Calculations on AgSnSb (F4̄3m, cubic) with r²SCAN (remark: doubtful: differences from other cells or methods may come from unequal k-meshes, smearings or other settings) yield a lowest Γ-point phonon frequency excluding acoustic modes (imaginary reported as negative) of 21.34 cm⁻¹. Calculations on Al₂Hf₂O₇ (C2/m, monoclinic) with r²SCAN yield a lowest Γ-point phonon frequency excluding acoustic modes (imaginary reported as negative) of -82.58 cm⁻¹. With PET-OMat-S (machine-learned potential), we obtain for In4AlN4Sb (R3m) (remark: without LO-TO splitting) a highest Γ-point phonon frequency of 711 cm⁻¹. With TPSS, we obtain for HfMnGe (P-62m) (remark: doubtful: it includes the strain energy of another functional's geometry) an E_f of -0.58 eV atom⁻¹. Calculations on ScZrTi₂Bi₂ (I4mm, tetragonal) with HSE yield an average DOS within approximately ±0.2 eV of the Fermi level of 0.549 states/eV per atom, a modulus of rigidity (Hill average) of 53.98 GPa, a Young's modulus (Voigt–Reuss–Hill average) of 137.8 GPa, a C11 of 147.7 GPa, a C12 of 78.06 GPa and a C13 of 76.47 GPa. Calculations on Pt5PdGe2Si (Amm2) with GGA-PBEsol yield a mean atomic volume of 14.8 Å3/atom. With GAM, we obtain for Sr₃Zn₂P₄ (C2/m, monoclinic) an E_f of -0.47 eV atom⁻¹. With rigid-ion Morse (force field), we obtain for Ba₄Sn₃O₁₀ (I4/mmm, tetragonal) a modulus of rigidity (Hill average) of 64.60 GPa, a Young's modulus (Voigt–Reuss–Hill average) of 165.5 GPa, a C11 of 229.3 GPa, a C12 of 78.96 GPa, a C13 of 75.01 GPa and a C33 of 218.2 GPa. Calculations on NbMoSe₂Te₂ (P3m1, trigonal) with rVV10 yield a DOS spin polarization near EF of -10.86 % and a highest spin magnetic moment among all atomic sites of 0.384 μ_B. Calculations on calcite (CaCO₃) (at 8 gigapascals) with Hartree-Fock yield a calculated band-gap energy of 16.76 eV. With mBEEF, we obtain for FrBiBr₆ (R3̄, rhombohedral) (biaxially strained by +0.75% in the (112̄0) plane) a mean atomic volume of 40.2 Å3/atom. Calculations on Cu2TiCl6 (R3) (on the lattice of Cu2SnCl6) with HSE06+D3(BJ) yield a calculated band-gap energy of 2.09 eV. With GGA-PBEsol, we obtain for ordered Cd₀.₅Hg₀.₅Te (R3m, rhombohedral) (remark: doubtful) an average κL at 300 K of 2.077 W/m-K, a phonon thermal conductivity along the c-axis at 300 K of 2.034 W/m-K and a direction-averaged lattice contribution to the thermal conductivity at 300 K with every element isotopically pure of 2.089 W/m-K. Calculations on MgCN₂ (P6₃/mmc, hexagonal) (at 1.5 gigapascals) with HSE06+BSE yield a binding energy Eb of the lowest-energy direct exciton of 1.195 eV and a BSE refractive index at 589 nm of 1.896. Calculations on chalcopyrite-type NaPN₂ with M06 yield a calculated lowest direct bandgap of 7.447 eV. Calculations on TaHfMo₄ (P3̄m1, trigonal) with r²SCAN yield a phonon-limited basal-plane resistivity at 300 K of 10.29 micro-ohm cm, a c-axis resistivity due to electron-phonon scattering at 300 K of 10.41 micro-ohm cm, a λ of 0.390 and an average distance an electron travels between collisions at 300 K of 8.406 nm.